Simulation summary

Formula	System	Theory	Remark	q(EF = E_VBM), a-Si₃N₄ [e]	Thermodynamically stable charge state for EF at the a-Si₃N₄ CBM [e]
O vacancy near the interface of SiO2 on Si3N4 (model 2)	0.6 Å into the amorphous SiO2 from interface 1, at a site bonded to 2 Si	r2SCAN meta-GGA	one site in one model; shallow levels aren't counted	2	-1
H_i point defect near the interface of a-Al₂O₃ on a-Si₃N₄	1.1 Å into the amorphous Si3N4 from interface 2, bonded to 1 O at charge +1, bonded to 1 Al + 1 Si at charge -1	r2SCAN meta-GGA	one site in one model; shallow levels aren't counted; its depth differs with its charge	1	-1